Simulation summary

At the HSE06 level, a N vacancy (V_N) in Ca5Si2N6 [C2/m] (site 4i at 0.36 0 0.07) (remark: further charges may be stable) shows an ε(+2/+3) − Ev of 0.56 eV, an Ec − ε(+2/+3) of 3.16 eV, an ε(+1/+2) − Ev of 0.83 eV, an Ec − ε(+1/+2) of 2.89 eV, an ε(-1/+1) − Ev of 2.51 eV and an Ec − ε(-1/+1) of 1.21 eV.

According to r2SCAN with HSE06 band edges, a Te-on-Zn antisite (Te_Zn) in Zn2Te3O8 [C2/c] (remark: further charges may be stable) has an ε(0/+2) − Ev of 2.55 eV, an Ec − ε(0/+2) of 2.21 eV, an ε(-2/0) − Ev of 2.85 eV and an Ec − ε(-2/0) of 1.90 eV.

At the r2SCAN with HSE06 band edges level, Be on B's site in Al3BC3 [P63cm] (site 4b at 1/3 2/3 0.26) shows an ε(-1/0) − Ev of 0.16 eV and an Ec − ε(-1/0) of 2.42 eV.

At the HSE06 level, N incorporated on the P sublattice next to N incorporated on the P sublattice (N_P–N_P) in zinc-blende GaP [F-43m] shows an ε(-1/0) − Ev of 2.12 eV and an Ec − ε(-1/0) of 0.12 eV.

At the HSE06 level, N on O's site in Tm2Ti2O7 [Fd-3m] (site 48f at 0.42 0.12 0.12) (remark: 4f levels left out) shows an ε(+2/+3) − Ev of 1.83 eV and an Ec − ε(+2/+3) of 2.58 eV.

According to HSE06, a H interstitial defect (H_i) in K2SrP4O12 [I-4] has an ε(-1/+1) − Ev of 4.42 eV and an Ec − ε(-1/+1) of 3.22 eV.

At the HSE06 level, P vacancy in BaCaMgAsP [Cmc21] (remark: further charges may be stable) shows an ε(+1/+2) − Ev of 0.20 eV, an Ec − ε(+1/+2) of 1.11 eV, an ε(0/+1) − Ev of 1.29 eV and an Ec − ε(0/+1) of 0.02 eV.

At the r2SCAN with HSE06 band edges level, Li on Zn's site in Zn4B6O13 [I-43m] (remark: further charges may be stable) shows an ε(-1/0) − Ev of 1.60 eV and an Ec − ε(-1/0) of 3.87 eV.